Simulation summary

According to r2SCAN meta-GGA, near-interface V_O, SiO2 on Si-strained Si0.75Ge0.25(110) (at a depth of 4.3 Å in amorphous SiO2 from interface 1, 2-fold coordinated by Si) (remark: one site in one model; one charge is only metastable; the same calculation in HSE06 missed its lab check) has a transition level above valence band of Si0.75Ge0.25 (+2/+1) of -0.87 eV, a transition level above valence band of Si0.75Ge0.25 (+2/0) of -1.88 eV and a transition level above valence band of Si0.75Ge0.25 (+1/0) of -2.90 eV.